Computed values

r2SCAN meta-GGA predicts that Sc₃Sn (#194) has a shear modulus G of 41.9 GPa, an elastic modulus (E) of 105 GPa, a negative ratio of transverse to axial strain of 0.26, a mass per unit volume of 4.62 g cm⁻³, a bulk modulus B of 72.1 GPa and a universal anisotropy index (5G_V/GR + KV/KR − 6) of 0.18. r2SCAN meta-GGA predicts that BiScO₃ (#62) has a shear modulus G of 76.2 GPa, an elastic modulus (E) of 197 GPa, a negative ratio of transverse to axial strain of 0.29, a mass per unit volume of 7.67 g cm⁻³, a bulk modulus B of 160 GPa and a universal anisotropy index (5G_V/GR + KV/KR − 6) of 0.05. r2SCAN meta-GGA predicts that NbCo₂B₄ (#71) has a shear modulus G of 210 GPa, an elastic modulus (E) of 512 GPa, a negative ratio of transverse to axial strain of 0.22, a mass per unit volume of 7.19 g cm⁻³, a bulk modulus B of 304 GPa and a universal anisotropy index (5G_V/GR + KV/KR − 6) of 0.03. r²SCAN+rVV10 predicts that C24H20N2O10Pb2 (P-1) has a shear modulus G of 7.1 GPa, an elastic modulus (E) of 18.8 GPa, a negative ratio of transverse to axial strain of 0.32, a mass per unit volume of 2.63 g cm⁻³, a bulk modulus B of 16.4 GPa and a universal anisotropy index (5G_V/GR + KV/KR − 6) of 3.5. r2SCAN meta-GGA predicts that PdCu2Zn (P4/mmm) has a shear modulus G of 65.4 GPa, an elastic modulus (E) of 173 GPa, a negative ratio of transverse to axial strain of 0.32, a mass per unit volume of 9.72 g cm⁻³, a bulk modulus B of 160 GPa and a universal anisotropy index (5G_V/GR + KV/KR − 6) of 0.92. r2SCAN meta-GGA gives ThPtIn (#189) a shear modulus G of 47.9 GPa, an elastic modulus (E) of 127 GPa, a negative ratio of transverse to axial strain of 0.33, a mass per unit volume of 12.9 g cm⁻³, a bulk modulus B of 122 GPa and a universal anisotropy index (5G_V/GR + KV/KR − 6) of 0.37. r2SCAN meta-GGA gives Sc2MgGeC (P4/mmm) a shear modulus G of 90.3 GPa, an elastic modulus (E) of 210 GPa, a negative ratio of transverse to axial strain of 0.16, a mass per unit volume of 3.90 g cm⁻³, a bulk modulus B of 103 GPa and a universal anisotropy index (5G_V/GR + KV/KR − 6) of 0.05. r²SCAN+U gives YCrW2O8 (P2/c) a shear modulus G of 67.8 GPa, an elastic modulus (E) of 181 GPa, a negative ratio of transverse to axial strain of 0.33, a mass per unit volume of 7.50 g cm⁻³, a bulk modulus B of 174 GPa and a universal anisotropy index (5G_V/GR + KV/KR − 6) of 0.99. r2SCAN meta-GGA gives Mg₂Co₃As (#166) a shear modulus G of 73.8 GPa, an elastic modulus (E) of 184 GPa, a negative ratio of transverse to axial strain of 0.24, a mass per unit volume of 6.11 g cm⁻³, a bulk modulus B of 119 GPa and a universal anisotropy index (5G_V/GR + KV/KR − 6) of 0.32. r2SCAN meta-GGA predicts that CuAuIn₂S₄ (#42) has a shear modulus G of 18.8 GPa, an elastic modulus (E) of 50.5 GPa, a negative ratio of transverse to axial strain of 0.34, a mass per unit volume of 5.62 g cm⁻³, a bulk modulus B of 52.1 GPa and a universal anisotropy index (5G_V/GR + KV/KR − 6) of 2.1. r²SCAN+rVV10 predicts that Sr₄GeSe₅ (#79) has a shear modulus G of 22.8 GPa, an elastic modulus (E) of 58.5 GPa, a negative ratio of transverse to axial strain of 0.28, a mass per unit volume of 4.64 g cm⁻³, a bulk modulus B of 45.1 GPa and a universal anisotropy index (5G_V/GR + KV/KR − 6) of 2.2. r²SCAN+rVV10 predicts that CsCu2NbTe4 (Pna21) has a shear modulus G of 12.3 GPa, an elastic modulus (E) of 30.7 GPa, a negative ratio of transverse to axial strain of 0.25, a mass per unit volume of 5.65 g cm⁻³, a bulk modulus B of 19.5 GPa and a universal anisotropy index (5G_V/GR + KV/KR − 6) of 1.6.